## otherwise H-passivated Si(001)-2×1 surface with non-rebonded SB steps, reaction BH3(g) → BH2* + H* (dissociative adsorption) at two neighbouring atoms of a step's edge (bare Si and bare Si), in-plane supercell area 4.73 nm²
r2SCAN+rVV10 results
remark: the saddle may be that of another motion
transition-state interatomic distance of the B–Si bond made in the reaction: 1.99 Å
transition-state interatomic distance of the H–Si bond made in the reaction: 3.32 Å
transition-state interatomic distance of the B–H bond broken in the reaction: 1.23 Å
lower bound on the TS imaginary frequency: 103 cm⁻¹

## clean Si(001)-(2×1) with one subsurface Ge atom just below the reaction site, reaction BH3(g) → BH2* + H* (dissociative adsorption) at the two atoms of one dimer (bare Si and bare Si), in-plane supercell area 2.36 nm²
r2SCAN+rVV10 results
transition-state interatomic distance of the B–Si bond made in the reaction: 1.97 Å
transition-state interatomic distance of the H–Si bond made in the reaction: 1.53 Å
transition-state interatomic distance of the B–H bond broken in the reaction: 1.91 Å
lower bound on the TS imaginary frequency: 290 cm⁻¹